Relaxed structures from a DFT study of these cases:
- a Si vacancy with added 4 H near the interface of amorphous SiO2 on amorphous InGaZnO4
- a Si vacancy near the interface of amorphous SiO2 on amorphous InGaZnO4

They can include metastable forms and reference structures, such as a clean host or a free molecule. Learned potentials proposed many of the starting structures, and made any amorphous part.

A periodic cell (Ga20H4In20O150Si34Zn20, charge +2), relaxed in r2SCAN:
248
Lattice="11 0 0 0 11 0 0 0 26.3236" pbc="T T T"
Si 9.325 10.099 0.096
O 4.742 10.283 0.121
O 7.633 9.971 0.177
O 6.733 1.897 0.447
O 9.762 0.561 0.494
O 1.564 7.477 0.524
Zn 8.848 2.164 0.631
O 4.652 3.753 0.596
Zn 0.463 5.793 0.562
Ga 6.292 0.157 0.739
O 2.171 2.509 0.75
O 2.08 10.41 0.846
In 5.411 5.804 0.916
O 9.557 6.035 0.991
O 6.624 7.495 1.169
O 10.02 9.045 1.153
In 8.627 7.589 1.867
Ga 0.939 8.757 1.866
Zn 3.034 3.883 1.979
In 1.925 1.02 2.214
O 9.079 3.279 2.188
O 1.101 4.759 2.187
O 6.084 10.804 2.515
O 4.332 5.431 2.694
Zn 4.66 9.389 2.681
O 2.763 8.469 2.823
Ga 10.73 3.646 2.857
O 0.004 7.523 3.087
O 6.019 2.873 3.187
O 0.746 10.245 3.195
O 0.479 2.044 3.33
O 3.541 10.949 3.353
O 3.168 2.551 3.469
Zn 7.879 2.557 3.47
Zn 3.709 7.012 3.746
O 8.175 8.56 3.652
Ga 5.587 4.547 3.793
Zn 0.859 5.954 3.846
Zn 7.486 10.327 3.826
O 7.048 5.664 3.933
In 5.072 1.225 4.028
Ga 2.296 9.823 4.132
O 8.578 0.901 4.208
O 5.164 8.259 4.291
O 10.418 4.579 4.497
In 10.668 0.638 4.642
In 9.986 8.237 4.763
Zn 6.88 7.446 4.864
O 2.439 6.174 4.954
Ga 2.584 2.209 5.192
O 6.28 10.922 5.296
In 8.452 4.967 5.373
O 1.73 0.583 5.453
O 4.807 4.592 5.465
O 7.351 3.186 5.58
O 2.637 9.053 5.723
O 10.129 9.983 5.786
O 8.646 6.98 5.864
O 4.27 1.857 5.951
Zn 5.117 9.368 5.965
O 0.22 7.148 6.122
In 7.959 1.226 6.321
O 10.152 1.918 6.291
O 1.918 3.577 6.299
Zn 10.925 3.722 6.286
Ga 3.195 4.992 6.277
Ga 1.956 7.534 6.491
Ga 5.7 3.526 6.74
O 6.271 8.005 6.96
O 9.511 4.808 7.301
In 2.108 10.53 7.285
O 3.119 6.429 7.433
Ga 9.987 6.708 7.467
O 6.219 1.871 7.582
O 4.301 10.162 7.557
Ga 4.613 0.977 7.721
O 6.621 4.93 7.69
Zn 9.958 9.952 7.704
O 4.082 3.954 7.93
O 7.967 10.704 7.874
Ga 7.486 8.871 8.036
Zn 5.498 6.572 8.154
O 1.643 8.672 8.212
O 2.847 1.289 8.345
Zn 10.5 1.746 8.275
O 9.222 8.219 8.293
O 0.362 0.035 8.435
O 8.639 2.238 8.431
Ga 2.505 3.094 8.494
Ga 8.005 4.011 8.598
O 0.356 6.237 8.747
O 0.665 3.301 8.786
Ga 7.101 1.225 9.278
In 2.276 6.999 9.389
O 4.417 7.585 9.46
Ga 10.773 4.737 9.59
O 5.216 0.63 9.654
O 6.872 8.924 9.78
In 4.809 9.568 9.782
O 6.782 3.124 9.882
Zn 5.052 4.042 9.893
O 8.938 4.945 9.921
Zn 0.953 9.641 9.925
O 3.289 3.104 10.297
O 6.135 5.792 10.563
O 3.288 5.698 10.667
O 2.86 10.121 10.696
O 10.348 10.277 10.796
O 7.809 0.571 10.912
In 3.175 1.135 10.876
In 8.456 9.414 11.038
O 1.333 8.047 11.104
Ga 7.872 5.798 11.232
O 0.487 4.976 11.287
Ga 4.715 6.719 11.294
O 9.785 2.498 11.372
Zn 2.327 4.276 11.507
Ga 10.588 0.866 11.736
O 8.857 7.276 11.726
In 7.743 2.596 11.753
O 1.281 1.599 11.882
O 4.719 8.504 11.992
O 5.7 2.496 12.268
In 0.103 6.906 12.341
Zn 10.568 3.812 12.554
O 7.67 4.572 12.611
In 2.653 8.939 12.701
O 3.594 1.084 12.989
O 7.63 9.402 13.012
O 4.513 5.694 13.097
O 9.881 0.061 13.313
O 2.385 4.161 13.445
O 2.149 6.872 13.425
Si 5.09 1.534 13.46
Ga 5.694 9.18 13.493
O 5.927 0.123 13.565
O 10.323 5.431 13.608
O 10.313 8.406 13.623
Zn 7.895 0.207 13.68
In 5.919 4.254 13.729
O 1.301 10.167 13.707
In 1.892 2.022 13.922
Si 3.051 5.602 13.909
Zn 8.399 7.782 13.851
O 8.177 2.079 13.997
O 10.819 2.66 14.083
O 6.436 7.561 14.146
Si 10.765 9.893 14.086
O 4.029 9.244 14.475
O 5.077 2.565 14.682
Si 9.443 2.534 14.936
H 6.339 7.409 15.123
Si 9.822 5.47 15.155
O 8.796 6.676 15.341
O 9.064 4.036 15.481
O 3.429 5.574 15.491
O 10.284 10.042 15.636
O 6.567 4.772 15.707
H 7.495 4.442 15.805
O 2.113 2.086 15.9
Si 3.982 9.724 16.048
O 0.116 5.513 16.111
O 9.689 1.557 16.191
O 5.327 10.603 16.242
H 5.973 4.241 16.283
O 2.676 10.574 16.434
O 7.844 10.783 16.431
Si 9.451 0.011 16.623
O 6.427 7.488 16.755
H 7.266 7.037 16.904
Si 3.557 5.082 17.034
Si 2.396 1.054 17.079
O 4.505 3.764 17.071
O 4.1 8.489 17.073
Si 6.463 0.174 17.222
O 6.258 1.777 17.385
Si 0.576 5.397 17.644
O 2.098 4.822 17.671
Si 5.17 7.529 17.802
O 4.409 6.119 17.941
O 3.696 1.452 17.988
Si 4.92 2.49 17.988
O 1.161 1.002 18.11
O 9.878 10.741 18.143
O 0.559 6.898 18.256
O 10.565 4.459 18.493
O 6.418 10.53 18.702
Si 10.874 0.692 19.014
O 5.752 8.058 19.227
O 10.001 2.018 19.329
O 5.312 3.033 19.457
O 2.576 8.005 19.591
Si 1.113 7.312 19.708
Si 10.313 3.524 19.795
Si 5.832 9.572 19.864
O 4.292 9.895 20.258
O 3.103 4.01 20.447
O 0.127 8.359 20.445
O 0.324 10.982 20.377
O 1.259 5.97 20.587
O 0.645 3.445 20.697
Si 4.677 3.822 20.708
O 9.102 4.103 20.726
Si 3.303 8.757 20.837
O 5.278 5.32 20.872
Si 1.74 4.531 21.115
O 6.667 9.735 21.228
Si 0.589 9.681 21.28
O 4.064 7.623 21.721
O 2.151 9.505 21.685
O 4.922 2.99 22.066
Si 5.021 6.372 22.077
Si 8.806 3.942 22.312
O 6.484 6.928 22.438
O 7.511 3.019 22.555
O 1.905 4.675 22.71
O 10.791 9.82 22.654
Si 6.713 10.335 22.757
O 6.041 0.805 22.852
O 8.901 8.017 22.872
Si 6.084 2.4 23.017
O 10.145 3.385 23.025
O 8.537 5.382 23.078
O 8.294 10.579 23.061
O 4.365 5.539 23.332
Si 7.851 6.865 23.251
Si 9.419 9.478 23.389
O 6.052 9.347 23.832
Si 2.916 5.036 23.902
O 5.763 2.837 24.55
Si 10.572 3.408 24.592
O 2.355 6.33 24.724
O 0.743 2.326 24.846
O 2.975 3.683 24.811
O 7.572 6.923 24.861
O 9.713 9.486 24.973
O 2.833 9.079 25.095
O 2.994 0.905 25.171
O 10.907 4.904 25.179
O 9.137 3.147 25.349
Si 2.252 2.358 25.452
In 8.713 5.251 25.63
In 6.176 8.452 25.635
Si 2.756 7.558 25.703
Si 3.146 10.456 25.929
Si 5.95 3.201 26.111
O 4.312 7.265 26.174
O 6.881 4.543 26.318

A periodic cell (Ga20H4In20O150Si34Zn20, charge +2), relaxed in r2SCAN:
248
Lattice="11 0 0 0 11 0 0 0 26.3236" pbc="T T T"
O 6.882 4.559 0.009
Si 9.316 10.11 0.107
O 4.728 10.294 0.128
O 7.624 9.984 0.171
O 6.72 1.909 0.423
O 9.749 0.573 0.513
O 1.554 7.483 0.522
Zn 8.832 2.179 0.624
O 4.644 3.769 0.587
Zn 0.449 5.801 0.58
Ga 6.284 0.171 0.73
O 2.159 2.513 0.742
O 2.065 10.415 0.827
In 5.407 5.819 0.918
O 9.54 6.035 1.002
O 6.616 7.514 1.176
O 10.004 9.052 1.164
In 8.618 7.598 1.878
Ga 0.939 8.761 1.867
Zn 3.027 3.888 1.965
In 1.905 1.018 2.202
O 9.071 3.246 2.214
O 1.084 4.751 2.196
O 6.084 10.812 2.507
O 4.331 5.432 2.689
Zn 4.647 9.395 2.661
O 2.757 8.475 2.821
Ga 10.721 3.635 2.876
O 0.006 7.51 3.078
O 6.037 2.871 3.185
O 0.752 10.26 3.165
O 3.532 10.951 3.326
O 0.488 2.046 3.363
Zn 7.885 2.507 3.5
O 3.178 2.56 3.452
Zn 3.708 7.016 3.738
O 8.184 8.563 3.68
Ga 5.582 4.543 3.787
O 7.045 5.658 3.939
Zn 0.85 5.939 3.863
Zn 7.438 10.309 3.853
In 5.055 1.23 3.998
Ga 2.285 9.837 4.133
O 8.581 0.846 4.258
O 5.17 8.259 4.269
O 10.401 4.554 4.519
In 10.675 0.624 4.664
In 9.998 8.203 4.765
O 2.446 6.172 4.941
Zn 6.867 7.433 4.879
Ga 2.587 2.231 5.173
O 6.213 10.92 5.288
O 1.771 0.59 5.424
In 8.436 4.956 5.38
O 4.8 4.602 5.456
O 7.331 3.164 5.602
O 2.672 9.039 5.712
O 10.515 9.877 5.784
O 4.291 1.902 5.933
O 8.639 6.978 5.872
Zn 5.071 9.342 5.962
O 0.219 7.055 6.107
O 10.132 1.879 6.333
O 1.907 3.577 6.295
Zn 10.907 3.683 6.319
Ga 3.192 5.001 6.279
In 7.929 1.229 6.362
Ga 1.937 7.531 6.476
Ga 5.669 3.516 6.731
O 6.252 7.97 6.942
O 9.476 4.785 7.308
In 2.053 10.512 7.252
O 3.075 6.424 7.434
Ga 10.004 6.666 7.481
O 6.181 1.848 7.636
Zn 10.024 9.864 7.65
O 4.297 10.162 7.568
O 8.142 10.559 7.599
Ga 4.559 0.982 7.67
O 6.609 4.922 7.674
O 4.046 3.936 7.909
Ga 7.524 8.847 7.941
O 1.608 8.66 8.193
O 2.801 1.272 8.264
Zn 10.405 1.69 8.33
Zn 5.609 6.599 8.277
O 9.233 8.153 8.318
Ga 2.444 3.062 8.445
O 0.344 0.018 8.467
O 8.548 2.224 8.49
Ga 7.992 4.035 8.593
O 0.602 3.264 8.748
O 0.373 6.191 8.748
Ga 6.909 1.419 9.422
In 2.287 6.975 9.377
O 4.377 7.636 9.463
Ga 10.782 4.702 9.606
O 5.113 0.691 9.711
O 6.868 9.042 9.67
Zn 4.917 4.138 9.833
In 4.788 9.609 9.756
O 6.691 3.265 9.928
O 8.95 4.918 9.938
Zn 0.943 9.64 9.923
O 3.198 3.075 10.248
O 6.22 6.008 10.441
O 3.438 5.618 10.581
O 2.834 10.135 10.716
O 10.345 10.302 10.813
O 7.747 0.66 10.935
In 3.172 1.144 10.918
In 8.44 9.461 10.954
O 1.345 8.028 11.068
Ga 7.9 5.866 11.192
O 0.538 4.989 11.274
Ga 4.755 6.773 11.28
O 9.81 2.515 11.372
Zn 2.372 4.295 11.495
O 8.898 7.326 11.687
Ga 10.608 0.881 11.77
In 7.781 2.719 11.784
O 1.296 1.601 11.925
O 4.731 8.55 11.992
O 5.734 2.549 12.3
In 0.098 6.924 12.327
Zn 10.659 3.806 12.555
O 7.629 4.685 12.596
In 2.653 8.963 12.693
O 7.611 9.431 12.909
O 3.628 1.149 13.026
O 4.543 5.757 13.064
O 9.883 0.051 13.322
O 2.434 4.196 13.428
O 2.166 6.901 13.376
Zn 7.911 0.244 13.539
Si 5.13 1.591 13.491
Ga 5.683 9.255 13.493
O 5.952 0.173 13.592
O 10.36 5.428 13.594
O 10.306 8.384 13.654
O 1.286 10.153 13.719
In 5.92 4.314 13.776
Zn 8.379 7.806 13.794
Si 3.081 5.651 13.883
In 1.924 2.057 13.955
O 8.212 2.1 13.954
O 10.853 2.628 14.07
Si 10.753 9.875 14.107
O 6.431 7.714 14.252
O 4.008 9.323 14.465
O 5.146 2.616 14.722
Si 9.472 2.526 14.925
Si 9.815 5.447 15.127
H 6.382 7.64 15.24
O 8.664 6.565 15.255
O 9.128 4.009 15.479
O 3.444 5.644 15.459
H 7.4 5.717 15.516
O 6.57 5.13 15.627
O 10.251 10.015 15.65
O 2.137 2.177 15.928
Si 3.966 9.793 16.041
O 0.07 5.646 16.113
O 9.692 1.532 16.167
H 6.801 4.407 16.224
O 5.319 10.653 16.255
O 2.667 10.658 16.423
O 7.837 10.777 16.517
Si 9.444 0.005 16.642
O 6.453 7.663 16.869
Si 3.578 5.143 17.004
Si 2.419 1.131 17.099
O 4.475 3.813 17.06
O 4.055 8.549 17.061
H 7.322 7.453 17.222
Si 6.448 0.223 17.25
O 6.275 1.832 17.38
O 2.097 4.928 17.623
Si 0.573 5.484 17.631
Si 5.123 7.624 17.838
O 4.419 6.187 17.92
O 3.731 1.498 17.997
Si 4.936 2.568 17.965
O 1.186 1.078 18.131
O 9.924 10.765 18.152
O 0.55 6.972 18.275
O 10.58 4.519 18.479
O 6.353 10.602 18.741
Si 10.894 0.744 19.017
O 10.007 2.067 19.312
O 5.667 8.136 19.283
O 5.338 3.113 19.436
O 2.568 8.074 19.628
Si 1.107 7.371 19.729
Si 10.321 3.576 19.775
Si 5.783 9.652 19.913
O 4.256 9.978 20.349
O 0.343 0.039 20.385
O 3.107 4.06 20.42
O 0.112 8.411 20.466
O 1.261 6.022 20.597
O 0.649 3.493 20.682
Si 4.681 3.881 20.686
O 9.11 4.15 20.713
O 5.265 5.385 20.874
Si 3.28 8.811 20.895
Si 1.747 4.575 21.101
Si 0.569 9.736 21.298
O 6.656 9.788 21.256
O 2.117 9.538 21.745
O 4.04 7.668 21.768
O 4.925 3.041 22.042
Si 5.009 6.417 22.095
Si 8.806 3.979 22.296
O 7.512 3.053 22.533
O 6.472 6.975 22.452
O 1.917 4.695 22.698
O 10.745 9.898 22.653
Si 6.682 10.38 22.788
O 6.018 0.853 22.865
O 8.887 8.059 22.879
Si 6.079 2.45 23.001
O 10.139 3.42 23.02
O 8.531 5.418 23.067
O 8.257 10.616 23.122
O 4.369 5.563 23.345
Si 7.846 6.898 23.253
Si 9.397 9.519 23.407
Si 2.918 5.049 23.901
O 6.004 9.392 23.852
O 5.765 2.898 24.532
Si 10.563 3.428 24.587
O 2.348 6.335 24.728
O 0.733 2.343 24.837
O 2.968 3.691 24.804
O 7.569 6.946 24.865
O 9.72 9.505 24.985
O 2.829 9.083 25.087
O 2.985 0.914 25.16
O 10.895 4.922 25.184
O 9.13 3.162 25.347
Si 2.243 2.366 25.443
In 8.705 5.271 25.627
In 6.162 8.468 25.638
Si 2.748 7.566 25.702
Si 3.136 10.464 25.918
Si 5.944 3.224 26.101
O 4.304 7.277 26.178

A periodic cell (Ga20H4In20O150Si34Zn20, charge +2), relaxed in r2SCAN:
248
Lattice="11 0 0 0 11 0 0 0 26.3236" pbc="T T T"
Si 9.325 10.091 0.098
O 4.743 10.272 0.117
O 7.634 9.964 0.176
O 6.737 1.889 0.448
O 9.762 0.551 0.514
O 1.567 7.465 0.522
Zn 8.844 2.156 0.638
O 4.657 3.741 0.596
Zn 0.457 5.786 0.579
Ga 6.293 0.148 0.736
O 2.171 2.497 0.747
O 2.08 10.398 0.829
In 5.417 5.796 0.909
O 9.546 6.016 1.002
O 10.018 9.03 1.149
O 6.628 7.488 1.168
In 8.626 7.584 1.874
Ga 0.948 8.748 1.864
Zn 3.033 3.875 1.968
In 1.904 1.003 2.204
O 9.073 3.234 2.221
O 1.088 4.739 2.199
O 6.079 10.797 2.512
O 4.334 5.422 2.684
Zn 4.641 9.387 2.668
O 2.757 8.465 2.828
Ga 10.724 3.627 2.882
O 0.009 7.501 3.077
O 6.035 2.863 3.195
O 0.753 10.251 3.161
O 3.527 10.942 3.334
O 0.485 2.034 3.364
Zn 7.883 2.5 3.505
O 3.176 2.553 3.459
Zn 3.709 7.003 3.738
O 8.189 8.562 3.671
Ga 5.582 4.537 3.79
O 7.046 5.654 3.935
Zn 0.854 5.931 3.863
Zn 7.433 10.301 3.862
In 5.048 1.223 4.003
Ga 2.279 9.827 4.139
O 8.578 0.841 4.267
O 5.17 8.249 4.273
O 10.403 4.548 4.523
In 10.673 0.619 4.672
In 9.998 8.195 4.765
O 2.445 6.169 4.944
Zn 6.867 7.43 4.877
Ga 2.585 2.23 5.179
O 6.205 10.913 5.293
O 1.768 0.589 5.431
In 8.439 4.96 5.378
O 4.799 4.605 5.458
O 7.328 3.171 5.609
O 2.679 9.033 5.718
O 10.548 9.862 5.779
O 4.287 1.9 5.938
O 8.627 6.984 5.866
Zn 5.056 9.334 5.969
O 0.211 7.042 6.113
O 10.123 1.884 6.338
O 1.905 3.575 6.306
Zn 10.904 3.689 6.334
Ga 3.192 5.005 6.286
In 7.92 1.238 6.369
Ga 1.926 7.533 6.486
Ga 5.67 3.529 6.741
O 6.247 7.97 6.943
O 9.469 4.794 7.306
In 2.055 10.512 7.258
O 3.049 6.42 7.445
Ga 10.011 6.661 7.502
O 6.178 1.857 7.646
Zn 10.047 9.852 7.643
O 4.292 10.17 7.574
O 8.174 10.553 7.56
Ga 4.554 0.991 7.676
O 6.607 4.933 7.686
O 4.043 3.939 7.907
Ga 7.529 8.858 7.917
O 1.589 8.662 8.193
O 2.795 1.28 8.272
Zn 10.39 1.694 8.332
Zn 5.639 6.621 8.324
O 9.232 8.154 8.316
Ga 2.428 3.074 8.435
O 0.343 0.031 8.463
O 8.537 2.244 8.504
Ga 7.994 4.057 8.6
O 0.586 3.274 8.75
O 0.37 6.189 8.774
Ga 6.883 1.458 9.447
In 2.289 6.981 9.39
O 4.365 7.647 9.472
Ga 10.783 4.702 9.647
O 6.864 9.079 9.638
O 5.101 0.708 9.718
Zn 4.889 4.158 9.833
In 4.783 9.618 9.765
O 6.668 3.297 9.946
O 8.946 4.946 9.941
Zn 0.945 9.649 9.937
O 3.174 3.092 10.24
O 6.231 6.064 10.437
O 3.455 5.617 10.597
O 2.829 10.14 10.704
O 10.333 10.34 10.783
O 7.739 0.711 10.945
In 3.135 1.152 10.878
In 8.43 9.504 10.919
O 1.367 8.042 11.084
Ga 7.903 5.903 11.196
O 0.546 5.012 11.306
Ga 4.755 6.776 11.312
O 9.804 2.575 11.373
Zn 2.38 4.296 11.523
Ga 10.578 0.927 11.737
O 8.907 7.363 11.682
In 7.787 2.777 11.803
O 1.275 1.619 11.9
O 4.734 8.558 12
In 0.125 6.936 12.346
O 5.75 2.605 12.358
Zn 10.664 3.842 12.6
O 7.621 4.737 12.602
In 2.661 8.975 12.713
O 7.583 9.493 12.84
O 3.623 1.157 12.969
O 4.538 5.766 13.103
O 9.89 0.093 13.302
O 2.415 4.188 13.449
O 2.163 6.899 13.411
Zn 7.904 0.277 13.518
Si 5.104 1.594 13.483
Ga 5.7 9.271 13.495
O 5.938 0.195 13.609
O 10.278 5.498 13.619
O 10.348 8.443 13.616
Zn 8.422 7.873 13.701
O 1.317 10.234 13.713
In 1.897 1.992 13.938
In 5.961 4.369 13.868
Si 3.073 5.636 13.917
O 8.214 2.127 13.963
O 10.862 2.66 14.113
Si 10.779 9.929 14.082
O 6.519 7.787 14.288
O 4.018 9.307 14.463
O 5.078 2.619 14.715
Si 9.466 2.548 14.945
Si 9.845 5.431 15.171
H 6.41 7.632 15.259
O 8.862 6.738 15.367
O 9.107 4.034 15.49
O 3.41 5.6 15.503
O 10.287 10.058 15.628
O 6.526 4.985 15.713
O 2.211 1.994 15.901
O 0.127 5.556 16.119
H 8.247 6.842 16.119
Si 4.017 9.703 16.061
O 9.679 1.556 16.19
O 5.331 10.63 16.244
H 6.549 4.207 16.28
H 6.487 6.138 16.416
O 2.692 10.482 16.536
O 7.848 10.77 16.463
Si 9.45 0.013 16.627
O 6.548 7.111 16.849
Si 3.551 5.07 17.042
O 4.249 8.428 17.002
Si 2.442 0.992 17.121
O 4.414 3.719 17.091
Si 6.469 0.198 17.228
O 6.267 1.803 17.37
O 2.079 4.833 17.675
Si 0.572 5.413 17.658
Si 5.255 7.437 17.793
O 3.739 1.39 18.029
Si 4.918 2.49 17.99
O 4.376 6.098 17.985
O 1.181 1.016 18.121
O 9.906 10.74 18.139
O 0.535 6.912 18.272
O 10.551 4.469 18.49
O 6.418 10.565 18.712
Si 10.889 0.696 19.016
O 5.81 8.067 19.187
O 10.01 2.019 19.326
O 5.329 3.031 19.458
O 2.569 8.017 19.58
Si 1.11 7.321 19.715
Si 10.313 3.528 19.79
Si 5.848 9.568 19.846
O 4.306 9.878 20.242
O 3.113 4.014 20.445
O 0.335 10.989 20.383
O 0.13 8.364 20.464
O 1.271 5.979 20.593
O 0.648 3.456 20.688
Si 4.687 3.821 20.701
O 9.104 4.099 20.73
Si 3.31 8.754 20.825
O 5.297 5.315 20.875
Si 1.749 4.535 21.108
O 6.673 9.722 21.221
Si 0.603 9.688 21.287
O 4.069 7.613 21.705
O 2.168 9.508 21.684
O 4.923 2.99 22.065
Si 5.03 6.368 22.073
Si 8.808 3.939 22.313
O 6.489 6.93 22.444
O 7.513 3.02 22.563
O 1.91 4.665 22.706
O 10.806 9.828 22.663
Si 6.719 10.329 22.745
O 6.047 0.8 22.837
O 8.913 8.016 22.875
Si 6.085 2.393 23.01
O 10.144 3.381 23.032
O 8.543 5.381 23.084
O 8.301 10.576 23.051
O 4.37 5.538 23.331
Si 7.859 6.866 23.25
Si 9.429 9.481 23.385
O 6.061 9.349 23.831
Si 2.922 5.029 23.897
O 5.761 2.817 24.548
Si 10.577 3.402 24.596
O 2.357 6.319 24.723
O 0.748 2.32 24.844
O 2.98 3.677 24.811
O 7.581 6.925 24.862
O 9.717 9.496 24.971
O 2.839 9.066 25.086
O 3 0.898 25.165
O 10.907 4.9 25.186
Si 2.259 2.35 25.447
O 9.148 3.139 25.365
In 8.714 5.249 25.623
In 6.178 8.447 25.629
Si 2.759 7.548 25.699
Si 3.148 10.446 25.918
Si 5.952 3.19 26.105
O 4.315 7.257 26.172
O 6.883 4.534 26.306

A periodic cell (Ga20H4In20O150Si34Zn20, charge +2, net moment 2 μB), relaxed in r2SCAN:
248
Lattice="11 0 0 0 11 0 0 0 26.3236" pbc="T T T"
O 6.887 4.549 0.029
Si 9.332 10.106 0.091
O 7.635 9.999 0.181
O 4.7 10.299 0.186
O 6.725 1.91 0.447
O 9.796 0.561 0.483
O 1.573 7.475 0.549
Zn 8.862 2.156 0.565
O 4.638 3.77 0.585
Zn 0.46 5.802 0.577
Ga 6.283 0.166 0.742
O 2.087 2.525 0.726
O 2.023 10.405 0.822
In 5.442 5.826 0.94
O 9.563 6.023 1.044
O 10.023 9.046 1.143
O 6.703 7.486 1.167
Zn 3.026 3.918 1.906
Ga 0.919 8.794 1.875
In 8.684 7.603 1.953
In 1.845 1.029 2.175
O 9.171 3.175 2.187
O 1.095 4.78 2.223
O 6.064 10.855 2.526
Zn 4.569 9.454 2.64
O 4.341 5.466 2.691
Ga 10.75 3.662 2.924
O 2.652 8.52 2.866
O 10.917 7.559 3.111
O 6.084 2.942 3.214
O 0.696 10.347 3.161
O 3.469 10.988 3.301
Zn 7.904 2.464 3.387
O 3.214 2.597 3.353
O 0.611 2.144 3.563
Zn 3.661 7.052 3.709
O 8.167 8.607 3.741
Ga 5.585 4.599 3.815
In 5.003 1.3 3.91
Zn 0.807 5.998 3.866
O 7.064 5.704 3.954
Zn 7.341 10.33 3.95
O 5.132 8.295 4.201
Ga 2.218 9.913 4.179
O 8.544 0.862 4.276
O 10.357 4.604 4.539
In 10.631 0.643 4.725
In 9.961 8.242 4.848
O 2.405 6.227 4.932
Zn 6.818 7.467 4.868
Ga 2.438 2.297 5.005
O 6.049 0.012 5.326
O 1.793 0.605 5.431
In 8.418 5.001 5.41
O 4.797 4.734 5.478
O 7.251 3.251 5.734
O 2.705 9.069 5.731
O 4.218 2.051 5.795
O 10.739 9.854 5.823
Zn 4.947 9.311 5.929
O 8.611 7.025 5.978
O 1.857 3.606 6.223
O 0.184 7.051 6.163
O 10.054 1.93 6.345
Ga 3.136 5.035 6.253
In 7.858 1.313 6.376
Zn 10.867 3.711 6.356
Ga 1.899 7.578 6.495
Ga 5.607 3.6 6.757
O 6.191 7.973 6.885
O 8.249 10.454 7.185
Ga 4.498 0.974 7.283
In 1.986 10.534 7.277
O 9.405 4.809 7.368
O 2.989 6.425 7.446
Ga 9.97 6.697 7.55
O 4.311 10.19 7.605
O 6.025 1.866 7.723
Zn 10.069 9.877 7.668
O 6.521 4.943 7.813
Ga 7.498 8.901 7.78
O 3.963 3.959 7.864
O 2.877 1.267 8.224
O 1.574 8.667 8.2
Zn 10.312 1.704 8.338
Zn 5.654 6.68 8.332
Ga 2.396 3.029 8.386
O 9.168 8.192 8.431
O 0.331 0.082 8.488
O 8.399 2.198 8.534
Ga 7.962 4.052 8.617
O 0.554 3.28 8.665
O 0.311 6.23 8.842
In 2.305 6.981 9.388
Ga 6.724 1.558 9.513
O 4.371 7.688 9.46
O 6.883 9.321 9.48
Ga 10.798 4.681 9.638
Zn 4.807 4.154 9.734
In 4.787 9.671 9.752
O 8.955 4.793 10.024
Zn 0.958 9.615 9.958
O 5.174 0.691 10.15
O 6.577 3.37 10.061
O 3.104 3.068 10.204
O 6.399 6.343 10.43
O 3.582 5.591 10.559
In 8.516 9.089 10.73
O 2.804 10.123 10.716
O 10.254 10.206 10.722
In 3.122 1.137 10.857
O 7.744 0.893 11.051
O 1.427 7.967 11.113
Ga 7.965 5.869 11.209
O 0.623 4.893 11.275
Ga 4.826 6.816 11.273
O 9.786 2.438 11.361
Zn 2.513 4.297 11.558
Ga 10.527 0.763 11.664
O 9.089 7.234 11.655
O 1.224 1.458 11.883
In 7.809 2.908 11.895
O 4.738 8.564 11.991
In 0.224 6.818 12.371
O 5.721 2.714 12.563
Zn 10.916 3.654 12.582
O 7.566 9.376 12.595
O 7.587 4.822 12.669
In 2.695 8.952 12.708
O 3.615 1.114 12.974
O 4.578 5.862 13.113
Zn 7.938 0.208 13.217
O 9.928 0.004 13.297
O 2.458 4.274 13.443
Ga 5.752 9.246 13.447
O 5.977 0.161 13.544
Si 5.087 1.502 13.493
O 2.185 6.959 13.491
O 10.361 5.338 13.571
O 10.425 8.364 13.608
Zn 8.476 7.88 13.664
O 1.333 10.217 13.819
O 8.248 2.062 13.89
Si 3.105 5.684 13.931
In 1.746 1.426 13.971
In 5.945 4.511 13.951
O 10.913 2.524 14.119
Si 10.767 9.848 14.11
O 6.618 7.895 14.384
O 4.049 9.313 14.45
O 5.155 2.575 14.728
Si 9.477 2.448 14.898
Si 9.899 5.328 15.114
O 8.896 6.626 15.261
H 6.486 7.718 15.34
O 9.153 3.939 15.456
O 3.518 5.621 15.505
O 10.237 9.953 15.64
O 2.371 1.815 15.822
O 6.576 4.907 15.806
O 0.154 5.508 16.09
H 8.36 6.786 16.058
Si 4.073 9.655 16.059
O 9.663 1.461 16.151
O 5.315 10.68 16.23
H 6.821 4.093 16.259
O 7.828 10.702 16.547
H 6.634 6.109 16.556
O 2.732 10.35 16.627
Si 9.426 10.938 16.641
Si 3.601 5.071 17.042
O 6.699 7.056 16.965
O 4.415 8.372 16.954
Si 2.5 0.899 17.129
O 4.376 3.664 17.059
Si 6.45 0.191 17.256
O 6.274 1.804 17.384
Si 0.589 5.404 17.634
O 2.119 4.887 17.661
Si 5.357 7.393 17.832
Si 4.913 2.478 18.001
O 4.464 6.057 17.998
O 1.193 1.001 18.059
O 3.761 1.348 18.062
O 9.939 10.697 18.14
O 0.493 6.902 18.248
O 10.596 4.431 18.461
O 6.345 10.572 18.741
Si 10.924 0.673 18.987
O 5.829 8.058 19.238
O 10.046 1.994 19.299
O 5.307 3.057 19.455
O 2.526 7.99 19.567
Si 1.055 7.316 19.698
Si 10.341 3.503 19.768
Si 5.81 9.566 19.882
O 4.258 9.843 20.252
O 0.082 8.375 20.436
O 0.4 10.986 20.354
O 3.118 4.096 20.459
O 1.193 5.98 20.588
O 0.668 3.443 20.684
Si 4.685 3.844 20.71
O 9.11 4.069 20.677
Si 3.268 8.71 20.824
O 5.349 5.312 20.901
Si 1.73 4.56 21.116
Si 0.582 9.681 21.274
O 6.622 9.751 21.26
O 4.027 7.568 21.694
O 2.13 9.445 21.702
O 4.901 2.99 22.062
Si 5.025 6.364 22.088
Si 8.794 3.953 22.262
O 7.5 3.029 22.524
O 6.452 6.985 22.48
O 10.764 9.865 22.632
O 1.888 4.708 22.714
Si 6.687 10.354 22.784
O 6.021 0.825 22.88
O 8.89 8.043 22.854
Si 6.076 2.422 23.011
O 10.133 3.42 22.996
O 8.522 5.406 22.982
O 8.27 10.598 23.075
Si 7.856 6.873 23.225
O 4.366 5.525 23.338
Si 9.404 9.5 23.379
Si 2.914 5.032 23.906
O 6.031 9.386 23.884
O 5.775 2.879 24.544
Si 10.55 3.439 24.562
O 0.709 2.338 24.804
O 2.959 3.664 24.796
O 2.382 6.313 24.766
O 7.606 6.911 24.845
O 9.702 9.489 24.964
O 2.84 9.068 25.105
O 2.963 0.902 25.175
O 10.893 4.923 25.181
O 9.11 3.18 25.314
Si 2.209 2.353 25.428
In 6.23 8.441 25.648
In 8.716 5.277 25.672
Si 2.771 7.555 25.733
Si 3.121 10.453 25.935
Si 5.946 3.22 26.111
O 4.333 7.288 26.214
